First-principles data

Crystal  Method  Surface free energy [J m⁻²]  Chemical potential at which the surface clears [eV]  Mean surface stress τ [N/m]  Absolute chemical potential offset from the nearest phase boundary [eV]
P in Si(001) exposed to Br at Δμ_Br = −0.38 eV  Ours   (LDA)  0.618  -1.11  0.284  0.73